SevenNet-l3i5 (machine-learned potential) gives Fe3Co [P4/nmm] an elastic stiffness c44 of 125.0 GPa, a Hill-averaged Poisson ratio of 0.389, a longitudinal sound velocity vl (polycrystalline) of 7.410 km/s, an aggregate shear-wave velocity VS of 3.156 km/s and an elastic-constant Debye temperature TD of 466.9 K.
HSE06 predicts that neutral antisite Al on the P sublattice (Al_P) (site 4 of 6) in trigonal AlB2P3 [#156] (simulation box of 36 atoms) has a computed maximum bandgap in the neighbourhood of the Fermi energy of 0.458 eV and a computed E_LUMO − E_HOMO of 0.458 eV.
HSE12s gives BaSrHfS4 [P21/m] a computed band gap of 3.42 eV.
LDA predicts that orthorhombic Ba2Se3 [#36] (remark: doubtful: it includes the strain energy of another functional's geometry) has a ΔHf of -1.77 eV per atom.
r2SCAN+rVV10 gives N at the O position (N_O) (3-fold site) in rhombohedral SnMn2ZnO6 [#146] (site fraction 1/24) a M_tot per cell of 31 μ_B and a largest on-site spin moment of 4.037 μ_B.
vdW-DF2 predicts that a (100)-oriented film of Sc5SbSe5 (approximately 12 Å thick, indexed in the ordered unit cell, with In on the outermost Sc sites) (remark: doubtful) has a WF of 5.44 eV.
optB88-vdW gives cubic Zr3YN4 [#221] an electronic density of states near the Fermi level (within about 0.4 eV) of 0.304 states/eV per atom.
LDA gives Pb at the Mg position (Pb_Mg) in tetragonal Rh2Mg2Sr [#139] (site fraction 1/10) (remark: doubtful: it includes the strain energy of another functional's geometry) a ΔE_sub of -0.30 eV.
HSE06 predicts that trigonal Al4CuAg2Ir [#156] has an electronic density of states near the Fermi level (within about 0.2 eV) of 0.199 states/eV per atom.
AK13 gives a neutral As-site vacancy (V_As) (site 3 of 4) in rhombohedral Al3Ga4P3As4 [#160] (simulation box of 42 atoms) (remark: doubtful) a computed maximum bandgap in the neighbourhood of the Fermi energy of 0.247 eV.
r2SCAN predicts that monoclinic In3PAs2 [#6] has an atomic volume of 27.5 Å³ per atom.
PBEsol predicts that Ba2Au5As3 [P-4m2] has an electronic density of states near the Fermi level (within about 0.4 eV) of 0.305 states/eV per atom.